DFT results

Crystal & Space group & Theory & Remark & Highest zone-center phonon frequency [cm⁻¹] \\
\hline
trigonal CaO₆RhTe & P312, No. 149 & DFT (r2SCAN) & without LO-TO splitting & 680 \\
cubic ordered In₀.₈₇₅Ga₀.₁₂₅P & F4̄3m, No. 216 & r2SCAN+rVV10 & without LO-TO splitting & 343 \\